TlSe-type indium monotelluride / r2SCAN+rVV10 / magnetic moment 0.00 μ_B/atom
PtSn$_{2}$Se$_{2}$ (space group P2$_{1}$/c), non-spin-polarized / r2SCAN+rVV10 / average volume per atom 24.2 Å3/atom
ThCo$_{3}$ (space group P2$_{1}$/m) / r2SCAN meta-GGA / mass density 10.54 g/cm^3 / decomposition energy ΔE$_{d}$ (compound minus competing phases) 156 meV atom⁻¹ / E$_{coh}$ 4.97 eV atom⁻¹ / DOS at E$_{F}$ 0.82 per eV per atom
ZrIr$_{2}$Pt (space group P4/mmm) / r2SCAN meta-GGA / magnetic moment 0.00 μ_B/atom
Ru$_{8}$Al$_{3}$Ge$_{4}$Si$_{3}$ (space group P4/nmm) / r2SCAN meta-GGA / average volume per atom 13.7 Å3/atom
ZnScAlO4 (space group R3m) / HSE06 hybrid DFT / theoretical E$_{g}$ (direct) 5.10 eV
Sr$_{2}$TaN$_{3}$ (space group Cmc2$_{1}$), (100) facet / r2SCAN meta-GGA / ionisation energy 2.31 eV
Cu3Ge2Ta2O12 (space group Pn-3) / r2SCAN+U / theoretical E$_{g}$ (direct) 2.35 eV / theoretical band gap in the presence of spin-orbit coupling 2.33 eV
LiLa$_{3}$N (space group Pm$\bar{3}$m) / r2SCAN+rVV10 (remark: the magnetic order is undecided) / largest atomic magnetic moment 0.05 μ_B / magnetization 0.02 T / spin polarization ratio at the Fermi energy (absolute value) 5 %
Mg11Ga18S36 (space group P1) / r2SCAN meta-GGA / energy gain upon hole self-trapping 1.03 eV / depth of the hole polaron level 2.09 eV
CsKIn$_{2}$F$_{6}$ (space group Pc), gap: HSE06, wavelength: 589, thickness: 500 / r2SCAN+rVV10 with independent particles and HSE06's gap, at long wavelengths / static refractive index in the independent-particle approximation 1.62 / Δn(ω→0) in the IPA 0.016
Sn$_{3}$O$_{2}$F$_{2}$ (space group Fdd2) / r2SCAN+rVV10 / mass density 5.30 g/cm^3 / decomposition energy ΔE$_{d}$ (compound minus competing phases) 72 meV atom⁻¹ / E$_{coh}$ 4.37 eV atom⁻¹